Task: estimate the DFT-r2SCAN result for Ce on C's site in C (Fd-3m).
Answer: r_min(Ce–C), charge state q = +2 1.85 angstrom, distance of the Ce atom from the lattice site, charge +2 0.34 angstrom, r_min(Ce–C), charge state q = +1 1.89 angstrom, distance of the Ce atom from the lattice site, charge +1 0.25 angstrom, r_min(Ce–C), charge state q = 0 1.97 angstrom and distance of the Ce atom from the lattice site, charge 0 0.05 angstrom

Task: estimate the RPBE-D3//r2SCAN+rVV10 result for imidazole adsorbed on Si(100)-(2×1), with one Cl on each dimer atom (undissociated, 0.85 molecules/nm²) (remark: not checked against measurements; a bond of the surface opens).
Answer: adsorbate binding energy E_b (more negative = stronger binding) -0.13 eV

Q: What does CCSD(T)//ωB97X-D3(BJ) give for the gas-phase dissociative electron attachment e⁻ + GaCl(NH3) → Ga(NH3) + Cl⁻ (remark: not checked against measurements)?
A: The 0 K thermochemical threshold energy is 1.24 eV.

Task: estimate the ωB97M-V/C-PCM//B3LYP-D4 with no outer waters and a literature proton hydration energy result for the aqueous half-reaction [MoOF2(OH)(H2O)2] + e⁻ ⇌ [MoF2(OH)3(H2O)]⁻ (remark: the same calculation in ωB97M-V/SMD missed its lab check; a structure keeps a stray imaginary mode).
Answer: standard electrode potential vs SHE -0.28 V

Q: What does HSE06 + Boltzmann transport with a constant mean free path give for SrPtIn2 (Cmcm) (geometry optimized at the r²SCAN level, axis convention a < c < b) (remark: not checked against measurements)?
A: The transverse orbital magnetoresistance Δρ/ρ at Bλ = 100 T nm (averaged over three axes) is 2.0 %, the transverse orbital magnetoresistance Δρ/ρ at Bλ = 1000 T nm (averaged over three axes) is 48 %, the longitudinal orbital MR ratio [ρ(B) − ρ(0)]/ρ(0) at Bℓ = 100 T nm, three-axis mean is 0.64 % and the longitudinal orbital MR ratio [ρ(B) − ρ(0)]/ρ(0) at Bℓ = 1000 T nm, three-axis mean is 15 %.

Task: estimate the RPBE result for silver (Fm-3m) (remark: not checked against measurements).
Answer: Sharvin conductance per unit area through the (001) plane 0.821 ×10¹⁵ S/m², Sharvin conductance per unit area through the (110) plane 0.866 ×10¹⁵ S/m², Sharvin conductance per unit area through the (111) plane 0.826 ×10¹⁵ S/m² and average Sharvin conductance per unit area over all plane orientations 0.842 ×10¹⁵ S/m²

Task: estimate the LAK on r2SCAN geometries result for an O atom (bonded to 2 Ga and 1 Zn; 3.17 Å from the defect) at an O vacancy (charge 0; the missing O was bonded to 1 In, 1 Ga and 2 Zn; nearest metals Ga at 1.7 Å, Zn at 1.7 Å, In at 2.6 Å, Zn at 2.8 Å and Ga at 3.7 Å) in amorphous InGaZnO4 generated with a cooling rate of 3 K/ps (remark: such values missed their lab check; a learned potential made the glass).
Answer: C_Q (e²qQ/h) of ¹⁷O 4.34 MHz

Task: estimate the r2SCAN+rVV10 result for the reaction B-O + HF → B-F + H-O of one molecule with one B-O bond in borosilicate glass (BSG) with 4 B atoms per 15 Si atoms (Si30B8O72 cell) (search over bonds of this kind, lowest result) (remark: this method missed its lab check on reaction energies; the glass is a bond-switching model).
Answer: net reaction energy E_rxn (reference: molecule in vacuum and empty glass matrix, negative values favorable) -1.04 eV

Q: What does DFT-r2SCAN give for Ru substituting for Rh at the Σ3 (111)[1-10] symmetric tilt grain boundary in CsCl-type RhAl (most stable site, one solute atom per 0.61 nm²)?
A: The nearest Al neighbor distance of the Ru solute is 2.69 angstrom, the nearest Rh neighbor distance of the Ru solute is 3.11 angstrom and the volume of the Voronoi polyhedron around the Ru solute is 16.1 Å^3.

Task: estimate the optB88-vdW//r2SCAN+rVV10 result for tricarbonyl(trimethylenemethane)ruthenium adsorbed on a full inhibitor layer of methanethiol (bound by MeSH → CH3S* + ½ H2; 6.1 per nm²), less one molecule per cell, on Cu (111), bare (1.48 nm² surface unit cell) (remark: not checked against measurements).
Answer: adsorption energy of the intact molecule, negative when bound -0.93 eV

Task: estimate the RPBE//rev-vdW-DF2 result for H2 adsorbed on Ru(0001) precovered with 1.3 dmpd per nm² (1.59 nm² cell, dmpd: 2,4-dimethylpentadienyl) (remark: the same calculation in rev-vdW-DF2 missed its lab check on clean surfaces; it may split as it lands; the clean surface's cell may differ in width).
Answer: E_ads − E_ads(clean surface), positive if weaker -0.02 eV

Q: What does LAK on r2SCAN geometries give for an O atom (bonded to 4 Zn; 3.94 Å from the defect) at interstitial H (charge -1; as H on metal; nearest metals Zn at 1.7 Å, Zn at 1.8 Å, Zn at 2.6 Å, Zn at 3.3 Å and Zn at 3.3 Å) in non-crystalline Ga-Zn oxide of metal composition Ga:Zn = 1:5 (remark: such values missed their lab check; a learned potential made the glass; usually not the lowest form at this charge)?
A: The C_Q (e²qQ/h) of ¹⁷O is 2.39 MHz.

Task: estimate the LAK + Boltzmann transport with a constant mean free path result for TaNiB2 (Pnma) (structure optimized with r2SCAN, axes chosen so that c > a > b) (remark: not checked against measurements).
Answer: transverse orbital magnetoresistance Δρ/ρ at Bλ = 100 T nm (averaged over three axes) 1.8 %, transverse orbital magnetoresistance Δρ/ρ at Bλ = 1000 T nm (averaged over three axes) 36 %, longitudinal orbital MR ratio [ρ(B) − ρ(0)]/ρ(0) at Bℓ = 100 T nm, three-axis mean 0.68 % and longitudinal orbital MR ratio [ρ(B) − ρ(0)]/ρ(0) at Bℓ = 1000 T nm, three-axis mean 14 %

Task: estimate the DFT-PBEsol result for Pca2₁ HfO2 with 6.25% Y on cation sites, compensated by vacancies on 1.56% of O sites ((001) film, biaxial strain ε = +3%, one quasi-random cation arrangement in a Hf30Y2O63 cell) (remark: not checked against measurements).
Answer: mean static relative permittivity at constant strain 27.0, out-of-plane static dielectric constant at fixed strain 27.8, tr(ε_∞)/3 5.04, static k value along the long a-axis at fixed strain 21.7, static dielectric constant along b at fixed strain 31.6 and static dielectric tensor component ε_33 at fixed strain, with 3 along the polar axis c 27.8

Task: estimate the transition-state theory on RPBE//r2SCAN+rVV10 result for the reaction O-GaMe2* + H2O → O-GaMe(OH)* + CH4 (co-reactant's ligand exchange; following O-H* + GaMe3 → O-GaMe2* + CH4; the grafted Ga is bonded to one O and one OH of the surface) on hydroxylated rutile SnO2(110) with 4.7 terminal OH and 4.7 bridging OH per nm² (surface cell area 1.29 nm²) (remark: r2SCAN+rVV10 missed its lab check on barriers; sensitive to the slab's thickness).
Answer: log₁₀ of the rate of crossing the barrier from the gas, per free site, in s⁻¹, at p = 1 Torr and T = 100 °C -9.7, log₁₀ of the rate of crossing the barrier from the gas, per free site, in s⁻¹, at p = 1 Torr and T = 200 °C -7.0, log₁₀ of the rate of crossing the barrier from the gas, per free site, in s⁻¹, at p = 1 Torr and T = 300 °C -5.3, log₁₀ of the rate of crossing the barrier from the gas, per free site, in s⁻¹, at p = 1 Torr and T = 400 °C -4.1, log₁₀ of the first-order rate constant for reaction from the adsorbed state, in s⁻¹, at 100 °C -2.8 and log₁₀ of the first-order rate constant for reaction from the adsorbed state, in s⁻¹, at 200 °C 0.7

Task: estimate the r2SCAN+rVV10 result for Ce-substituted Pca2₁ ZrO2, 25% of cation sites (stress-free, one Zr24Ce8O64 SQS, monodomain, 1 = long axis, 3 = polarization direction with fluorite as the nonpolar reference) (remark: not checked against measurements; the polar phase is strongly distorted).
Answer: elastic constant C11 312 GPa, elastic constant C22 387 GPa, elastic constant C33 389 GPa, elastic constant C23 148 GPa, elastic constant C13 122 GPa and elastic constant C12 135 GPa